DFT results

Calculations on the (0001) Ta4Mo surface (R-3m) (14.1 Å thick film) with TM (remark: doubtful: it includes the strain energy of another functional's geometry) yield a surface energy of 3.79 J m-2. With optPBE-vdW, we obtain for the (11-20) YbZnSn surface (P63mc) (9.2 Å thick film) (remark: doubtful: it includes the strain energy of another functional's geometry) a surface energy of 1.00 J m-2.